First-principles data

Compound & Space group & System & Functional & Remark & Result \\
\hline
1T-RhTe2 & P-3m1 & (0001) surface & r²SCAN & - & E_ads of OH (r2SCAN) 0.75 eV \\
SrAu2Bi4 (110) surface & P42/mnm, No. 136 & - & r²SCAN & - & E_ads of OH (r2SCAN) 0.04 eV; E_ads of OOH (r2SCAN) 2.93 eV; ΔE_ad(OH) − ΔE_ad(OOH) from DFT with r²SCAN -2.892 eV \\
La2Ni2Cd (010) surface & Cmmm, No. 65 & - & r²SCAN & - & E_ads of OH (r2SCAN) -1.79 eV; Cl adsorption energy (r2SCAN) -2.85 eV; r²SCAN adsorption energy difference ΔE_Cl − ΔE_OH -1.055 eV \\
Chevrel-phase LaMo6Se8 (10-11) surface & - & slab: large & r²SCAN & - & E_ads of OH (r2SCAN) -1.142 eV \\
YMgHg2 (110) surface & Fm-3m, No. 225 & - & r²SCAN & - & E_ads of OH (r2SCAN) -1.84 eV; Cl adsorption energy (r2SCAN) -2.33 eV; r²SCAN adsorption energy difference ΔE_Cl − ΔE_OH -0.486 eV \\
CoRuO4 (100) surface & Cmmm, No. 65 & slab: large & r²SCAN & - & E_ads of OH (r2SCAN) 0.90 eV \\
ScMg3Au2 (010) surface & Pmc21, No. 26 & - & r²SCAN & - & E_ads of OH (r2SCAN) -1.96 eV; Cl adsorption energy (r2SCAN) -2.34 eV; r²SCAN adsorption energy difference ΔE_Cl − ΔE_OH -0.381 eV \\
Ti2ZnN & Cmcm, No. 63 & - & r²SCAN & −1.95 eV on another face & E_ads of OH (r2SCAN) -1.498 eV \\
YCu2Sb2 (010) surface & Cmcm, No. 63 & - & r²SCAN & - & E_ads of OH (r2SCAN) -1.50 eV; Cl adsorption energy (r2SCAN) -2.22 eV; r²SCAN adsorption energy difference ΔE_Cl − ΔE_OH -0.718 eV \\
Zr3Al3C5 & P63/mmc & (0001) surface & r²SCAN & - & E_ads of OH (r2SCAN) -2.01 eV; Cl adsorption energy (r2SCAN) -2.54 eV; r²SCAN adsorption energy difference ΔE_Cl − ΔE_OH -0.538 eV \\
K4ReO4 (20-1) surface & C2/m, No. 12 & - & r²SCAN & - & E_ads of OH (r2SCAN) -1.46 eV; E_ads of OOH (r2SCAN) 1.57 eV; ΔE_ad(OH) − ΔE_ad(OOH) from DFT with r²SCAN -3.032 eV \\
palladium diselenide (100) surface & Pa-3, No. 205 & - & r²SCAN & - & E_ads of OH (r2SCAN) 1.27 eV; E_ads of OOH (r2SCAN) 4.40 eV; ΔE_ad(OH) − ΔE_ad(OOH) from DFT with r²SCAN -3.129 eV \\
YHfN2 (10-14) surface & R-3m, No. 166 & slab: large & r²SCAN & - & E_ads of OH (r2SCAN) -1.92 eV \\
Ni13Ir3 (111) surface & Amm2, No. 38 & slab: large & r²SCAN & - & E_ads of OH (r2SCAN) -0.75 eV \\